DFT results

r2SCAN+rVV10 gives a free-standing (111) film of 2 cation layers cut from polar orthorhombic (Pca21) HfO2 (polar axis c, with 1 × (OH⁻ added on the positive face and H⁺ added on the negative face) per 45 Å² cell) (remark: not checked against measurements; sensitive to the arrangement of H; the k-mesh can miss a band edge) an ionization energy at the positive polar face of 7.06 eV, an IP (P⁻ surface) of 6.29 eV, a χ (P⁺ surface) of 2.53 eV, an electron affinity (EA) on the face with negative polarisation charge of 1.76 eV and a theoretical E_gap (counting any surface states) of 4.53 eV.

HSE06 on r2SCAN+rVV10 geometries gives a free-standing (110) film of 6 cation layers cut from tetragonal (P42/nmc) Hf0.5Zr0.5O2 (indexed on a 3.6 × 3.6 × 5.2 Å cell, Hf and Zr in alternate planes, with 1 H2O taken up on each face per 26 Å² cell) (remark: not checked against measurements; it may have no barrier to the lower form; sensitive to the arrangement of H; only metastable; the k-mesh can miss a band edge) a mean ionization potential (IP) of the top and bottom surfaces of 7.49 eV, an electron affinity averaged over both surfaces of 2.20 eV and a theoretical E_gap (counting any surface states) of 5.30 eV.

r2SCAN+rVV10 predicts that a free-standing (011) film of 8 cation layers cut from polar orthorhombic (Pca21) ZrO2 (polar axis c, 1×2 cell, with 1 × (F⁻ added on the positive face and O replaced by F on the negative face) per 76 Å² cell) (remark: the same calculation in HSE06 missed its lab check; it may have no barrier to the lower form; only metastable; the k-mesh can miss a band edge) has a depth of the bulk valence band maximum below the vacuum level of the positive polar face of 7.61 eV and an ionisation energy I from bulk E_v at the surface with negative bound charge of 7.42 eV.